Computed values

compound, symmetry, system, theory, remark, result
K atom dissolved interstitially in amorphous Nb2O5, -, "charge state q = +1, electron chemical potential at midgap, average over the cells' most stable sites", DD-PBE0 on r2SCAN geometries, not checked against measurements; a learned potential made the glass, insertion energy relative to an isolated K atom -4.44 eV
non-crystalline SiOCN with 11 atom % H (represented by Si40O40N18C10H14), -, "one He atom, lowest-energy site in one cell, centered 2.69 Å from the nearest atom of the pristine glass, shortest contact He–H 2.69 Å", r2SCAN on r2SCAN+rVV10 geometries, not checked against measurements; the glass is a bond-switching model, energy of solution from the gas phase (negative if energetically favourable) 0.00 eV
amorphous organosilicate dielectric (SiCOH) with a CH2 bridge fraction of 0.25 (model composition Si32C16O48H32), -, "one CH4 molecule, min.-energy site, 1 cell, d(center–nearest atom) = 2.9 Å in pristine glass, min. contact d(H···H) = 2.57 Å", PBE0-D3(BJ) on r2SCAN+rVV10 geometries, not checked against measurements; the glass is a bond-switching model, energy of solution from the gas phase (negative if energetically favourable) -0.35 eV
Nb2N, P-31m, Cu on Nb's site, PBEsol on r2SCAN geometries, not checked against measurements, heat of solution of copper (references: bulk Cu and bulk Nb) 2.71 eV